DFT results

Task: estimate the DFT (r2SCAN) result for As incorporated on the Se sublattice (next to 3 Cd and 1 Zn) in ordered Cd$_{0.5}$Zn$_{0.5}$Se (P3m1) (1-in-18 replacement).
Answer: lattice parameter a 4.141 angstrom, lattice parameter c 6.921 angstrom, average nearest-neighbor distance at the 4-coordinate dopant site 2.532 angstrom and volumetric strain based on volume per atom -0.168 %

Task: estimate the DFT (PBE) result for a (0001) thin film of Co (approximately 8 Å thick).
Answer: WF 4.99 eV

Task: estimate the DFT (PBEsol) result for the (11-20) face of GeSi$_{4}$C (P3m1) (d$_{slab}$ = 7.3 Å).
Answer: WF 4.86 eV

Task: estimate the hybrid DFT (HSE06) result for a nanosheet of hafnium tin sulfide (HfSnS$_{4}$) (C2/m) (1-layer slab).
Answer: CBM depth below vacuum 6.09 eV

Task: estimate the PET-OMat-S (machine-learned potential) result for hafnium platinum silicide (HfPtSi$_{2}$) (Pmn2$_{1}$).
Answer: E$_{form}$ -0.62 eV per atom

Task: estimate the DFT (PBEsol) result for a neutral vacant Pd site in intermetallic Fe$_{2}$PtPd (I4/mmm) (relative to the pure elements, supercell of 32 atoms).
Answer: formation enthalpy 2.25 eV

Task: estimate the DFT (PBE) result for Bi incorporated on the Se sublattice (site 2 of 2) in ordered CdSe$_{0.8}$Te$_{0.2}$ (I-4m2) (with 25% bismuth).
Answer: theoretical energy separation between the highest filled and lowest empty states 0.000 eV

Q: What does DFT (PBEsol) give for a nanosheet of aluminum phosphide (AlP)?
A: The theoretical VBM–CBM gap is 2.30 eV.